Computed values

| Compound | System | Functional | Remark | Result |
|---|---|---|---|---|
| dehydrated amorphous SiO₂ with 1.4 free OH groups per nm² and strained, exposed Si atoms | MoO2Cl2 adsorbed on a full inhibitor layer of aniline (bound by aniline → C6H6N* + H*; 1.4 per nm²), less one molecule per cell,, surface cell area 1.45 nm², p = 10 Pa | transition-state theory on HSE06-D3(BJ)//r2SCAN+rVV10 | not checked against measurements; its electronic state is in doubt; one patch of a glass that a learned potential made; the slab has a lower form; with estimated vibrations | log10 of the fractional coverage of physisorbed or chemisorbed intact molecules in equilibrium with the gas at 400 °C, not counting reactions -8.6 |
| amorphous Si₃N₄ film surface with NH₂ and NH site densities of 4.3 and 4.3 nm⁻², respectively | tris(dimethylamino)silane adsorbed, surface cell area 1.16 nm², p = 10 Pa | transition-state theory on optB88-vdW//r2SCAN+rVV10 | not checked against measurements; one patch of a glass that a learned potential made; the reference surface relaxed to a lower form; the slab has a lower form | log10 of the fractional coverage of physisorbed or chemisorbed intact molecules in equilibrium with the gas at 250 °C, not counting reactions -5.5 |
| clean W(110) | (cyclopentadienyl)trimethoxohafnium adsorbed on a full inhibitor layer of butanethiol (bound by BuSH → C4H9* + S* + ½ H2; 2.7 per nm²), less one molecule per cell,, surface cell area 1.48 nm², p = 10 Pa | transition-state theory on rev-vdW-DF2//r2SCAN+rVV10 | not checked against measurements; with estimated vibrations | log10 of the fractional coverage of physisorbed or chemisorbed intact molecules in equilibrium with the gas at 250 °C, not counting reactions -6.8 |
| clean Ru(0001) | CF3COOH adsorbed, surface cell area 1.01 nm², p = 10 Pa | transition-state theory on rev-vdW-DF2//r2SCAN+rVV10 | this method missed its lab check on desorption | log10 of the fractional coverage of physisorbed or chemisorbed intact molecules in equilibrium with the gas at 250 °C, not counting reactions -4.0 |